compound; space group; system; functional; remark; result; lab value
Ge2STe; P21/m; -; optB86b-vdW; -; average volume per atom 24.3 A^3/atom; -
WOS(100) slab; Cmmm; 13.8 Å thin film; DFT (PBEsol); -; density of states within about 0.2 eV of the Fermi energy 0.614 states/eV per atom; -
LuCoTeSe(11-20) slab; P3m1; 3.7 Å thin film; revPBE; -; work function Φ 3.98 eV; -
NbMoS4; R3m; neutral S self-interstitial, 24-atom simulation cell; PBE+D3(BJ); -; maximum displacement of a host atom from its unrelaxed position 1.020 Å; -
AlGa2N3(10-10) slab; P-3m1; 10.3 Å thin film; DFT (PBEsol); -; work function Φ 5.38 eV; -
Sc4AlInN6; C2/m; -; DFT (PBEsol); -; "length of lattice vector a 5.467 Å; b 9.368 Å; lattice constant c 5.459 Å; density 5.113 g/cm3; mean nearest-neighbour distance 2.162 Å; conventional-cell β 109.6 °"; -
InAlS2; -; sheet; HSE06 hybrid DFT; doubtful; ionization potential 7.34 eV; -
C15 HfMo2; -; -; DFT (PBE); -; density of states within about 0.4 eV of the Fermi energy 0.561 states/eV per atom; -
Ta2Co(101) slab; I4/mcm; 9.7 Å thin film; EAM (force field); -; surface energy 2.28 J m⁻²; -
Mo4S3Se3Te2; Pm; neutral Se vacancy defect (site 1 of 3), 24-atom cell, chemical potentials of the pure elements; PBE+D3(BJ); -; energy of formation 2.99 eV; -
Ta2O5; Cmmm; (010) surface, 19.5 Å film; DFT (PBE); -; ionization potential 5.63 eV; -
vacancy-ordered double perovskite Rb2SnCl6; -; neutral Cl-on-Sn antisite defect, 36-atom cell, chemical potentials of the pure elements; SevenNet-0 (machine-learned potential); doubtful; energy of formation 6.47 eV; -
1T-TiSe2; P-3m1; sheet, 4 layers; DFT-LDA; -; work function Φ 5.62 eV; -
SbNbSe4; P2/m; -; PBE+D3(BJ); -; "length of lattice vector a 5.814 Å; b 3.669 Å; lattice constant c 6.777 Å; density 6.098 g/cm3; mean nearest-neighbour distance 2.625 Å; conventional-cell β 92.05 °"; -
kyawthuite (BiSbO4); C2/c; neutral O vacancy (3-fold site), 36-atom cell; DFT (PBEsol); -; "calculated widest band gap in the vicinity of the Fermi level 1.847 eV; calculated electronic gap between occupied and empty levels 1.847 eV"; -
CdZnF4(010) slab; Cmmm; 14.0 Å thin film; DFT (PBEsol); -; ionization potential 8.14 eV; -
NiGa2S4; C2/m; neutral Ga self-interstitial, 28-atom simulation cell; DFT (PBEsol); doubtful: the moment doesn't fit the electron count, so bands are partly filled on this k-mesh; "M_tot per cell 2.217 μ_B; highest spin moment of any atom 1.014 μ_B"; -
NaBH8O7; P-1; neutral O vacancy defect (site 5 of 7), 34-atom cell, chemical potentials of the pure elements; DFT-LDA; doubtful: it includes the strain energy of another functional's geometry; energy of formation 4.20 eV; -
Al5P4As(100) slab; I-4; 17.6 Å thin film; revPBE; -; calculated lowest direct bandgap 1.084 eV; -
HfZrTi2O8(100) slab; I-4m2; 10.2 Å thin film; DFT (PBE); -; "mean nearest-neighbour distance 1.866 Å; slab thickness d between the centres of the outermost atoms 9.186 Å; smallest interatomic separation 1.786 Å"; -
Cd3HgSTe2Se; Cm; -; DFT (PBEsol); -; calculated electronic gap between occupied and empty levels 0.080 eV; -
Mn2FeO6; Cmce; two-dimensional crystal, 1-layer slab; PBE+D3(BJ); not the ground state; net spin moment 0.89 μB per atom; -
Si(111) slab; -; 18.9 Å thick hydrogen-passivated film; DFT (PBE); -; calculated E_g 0.86 eV; bulk Si (cubic, Fd-3m): band gap 1.12 eV (298 K)
SrCu2N2(110) slab; P2/m; 7.5 Å thin film; r2SCAN meta-GGA; -; surface energy 0.34 J m⁻²; -